{"compound": "RhNi₂Cu₂", "space_group": "I4/mmm", "method": "PET-OMat-S (machine-learned potential)", "stiffness matrix element C44 [GPa]": 103.2, "Poisson's ratio νH in the Hill approximation": 0.341, "longitudinal wave velocity of the polycrystalline aggregate [km s⁻¹]": 5.254, "polycrystalline transverse sound velocity [km s⁻¹]": 2.582, "elastic Debye temperature θD [K]": 377.7}
{"compound": "La₂CuSi", "space_group": "P4/mmm", "method": "MACE-MPA-0 (machine-learned potential)", "stiffness matrix element C44 [GPa]": 19.52, "Poisson's ratio νH in the Hill approximation": 0.426}
{"compound": "Zn₈SnSiGe₂", "space_group": "I4/mmm", "method": "PET-OMat-S (machine-learned potential)", "stiffness matrix element C44 [GPa]": 14.97}
{"compound": "SnGeC14", "space_group": "P-42m", "method": "PET-OMat-S (machine-learned potential)", "stiffness matrix element C44 [GPa]": 273.7}
{"compound": "Ag₃Cu₃Al₂", "space_group": "R3̄m", "method": "MACE-MPA-0 (machine-learned potential)", "stiffness matrix element C44 [GPa]": 21.34}
{"compound": "MoRh₃", "space_group": "Pm3̄m", "system": "on the lattice of NbRh3", "method": "DFT-r2SCAN", "stiffness matrix element C44 [GPa]": 169.7, "Poisson's ratio νH in the Hill approximation": 0.261, "longitudinal wave velocity of the polycrystalline aggregate [km s⁻¹]": 6.210, "polycrystalline transverse sound velocity [km s⁻¹]": 3.533, "elastic Debye temperature θD [K]": 480.1}
{"compound": "HfNbO₄", "space_group": "I4₁md", "method": "SevenNet-l3i5 (machine-learned potential)", "stiffness matrix element C44 [GPa]": 56.46, "Poisson's ratio νH in the Hill approximation": 0.353, "longitudinal wave velocity of the polycrystalline aggregate [km s⁻¹]": 6.426, "polycrystalline transverse sound velocity [km s⁻¹]": 3.060, "elastic Debye temperature θD [K]": 440.8}
{"compound": "Ba₂HfPbO₆", "space_group": "P4/mmm", "method": "DFT-PBEsol", "stiffness matrix element C44 [GPa]": 76.92}
{"compound": "bilayer calcium ruthenate", "space_group": "I4/mmm", "method": "MACE-MPA-0 (machine-learned potential)", "stiffness matrix element C44 [GPa]": 54.63}
{"compound": "ordered Ga₀.₅Al₀.₅As", "space_group": "P3m1", "method": "GFN1-xTB (tight binding)", "stiffness matrix element C44 [GPa]": 23.81, "Poisson's ratio νH in the Hill approximation": 0.294, "Vickers hardness (empirical model) [GPa]": 4.442, "longitudinal wave velocity of the polycrystalline aggregate [km s⁻¹]": 4.736, "polycrystalline transverse sound velocity [km s⁻¹]": 2.560, "elastic Debye temperature θD [K]": 300.0}
{"compound": "Li₂PbNSb", "space_group": "P4/mmm", "method": "PET-OMAD-S (machine-learned potential)", "stiffness matrix element C44 [GPa]": 11.51}
{"compound": "WSSe", "space_group": "P3̄m1", "method": "PET-OMAD-S+D3(BJ) (machine-learned potential)", "stiffness matrix element C44 [GPa]": 22.43, "Poisson's ratio νH in the Hill approximation": 0.253}
{"compound": "HfNbTa2Mo4", "space_group": "P4/mmm", "method": "SevenNet-0 (machine-learned potential)", "stiffness matrix element C44 [GPa]": 22.67, "Poisson's ratio νH in the Hill approximation": 0.433, "longitudinal wave velocity of the polycrystalline aggregate [km s⁻¹]": 4.507, "polycrystalline transverse sound velocity [km s⁻¹]": 1.554, "elastic Debye temperature θD [K]": 203.4}
{"compound": "Ga₅AlAs₅Sb", "space_group": "P3m1", "method": "DFT-PBEsol", "stiffness matrix element C44 [GPa]": 31.06}
{"compound": "LuAl₃C₃", "space_group": "P6₃/mmc", "system": "on the lattice of ScAl3C3", "method": "PET-MAD-S 1.6 (machine-learned potential)", "stiffness matrix element C44 [GPa]": 165.6, "Poisson's ratio νH in the Hill approximation": 0.167, "longitudinal wave velocity of the polycrystalline aggregate [km s⁻¹]": 7.969, "polycrystalline transverse sound velocity [km s⁻¹]": 5.040, "elastic Debye temperature θD [K]": 728.8}
{"compound": "In₂GaP₂Sb", "space_group": "P3m1", "method": "PET-MAD-S 1.6 (machine-learned potential)", "stiffness matrix element C44 [GPa]": 26.35, "Poisson's ratio νH in the Hill approximation": 0.282, "Vickers hardness (empirical model) [GPa]": 4.553, "longitudinal wave velocity of the polycrystalline aggregate [km s⁻¹]": 4.455, "polycrystalline transverse sound velocity [km s⁻¹]": 2.453, "elastic Debye temperature θD [K]": 272.4}